Ca<sub>3</sub>LaSb<sub>3</sub> (R-3) | HSE06 | calculated bandgap 0.7 eV
anti-Th3P4-type La<sub>4</sub>Sb<sub>3</sub> | r²SCAN+rVV10 | magnetic moment 0.0 μB per atom
Li<sub>2</sub>TlZn<sub>4</sub>GaS<sub>8</sub> (P-42m) | r²SCAN+rVV10 | shear modulus 26 GPa | modulus of elasticity in tension 69 GPa
Li<sub>6</sub>MgZnP (P3m1), (01-11) surface | r²SCAN | surface energy per unit area 0.6 J m⁻²
Be<sub>6</sub>BN<sub>4</sub> (R3m) | HSE06 | calculated minimum direct band gap 1.99 eV
CaCdIn4Se4S4 (F-43m) | r²SCAN+rVV10 | calculated minimum direct band gap 1.25 eV
KLa<sub>12</sub>Sn<sub>2</sub>MoO<sub>24</sub> (R-3) | r²SCAN | shear modulus 39 GPa | modulus of elasticity in tension 104 GPa
ThSnO<sub>2</sub>F<sub>2</sub> (P4mm) | optB86b-vdW | layer exfoliation energy 25.4 meV/Å²